First-principles data

With r2SCAN, we obtain for Ba<sub>2</sub>InUS<sub>6</sub> in P2<sub>1</sub>/c a shear modulus of 23 GPa and a Young's modulus of 60 GPa.